ωB97X-D3(BJ) predicts that an intermediate of the gas-phase ligand exchange Sc(N(CH3)2)3 + Zn(C2H5)2 → Sc(N(CH3)2)2(C2H5) + Zn(N(CH3)2)(C2H5) (S = 0, new bonds formed and old bonds not yet broken) has a Sc-N internuclear distance for the bond broken in going from reactants to products of 2.11 angstrom, a MBO of the Sc–N bond that breaks in the reaction of 0.50, a Zn-C internuclear distance for the bond broken in going from reactants to products of 2.09 angstrom, a MBO of the Zn–C bond that breaks in the reaction of 0.73, a distance between the Sc and C atoms that become bonded in the reaction of 2.39 angstrom and a scandium-carbon bond order from Mayer analysis for the bond that the reaction forms of 0.41.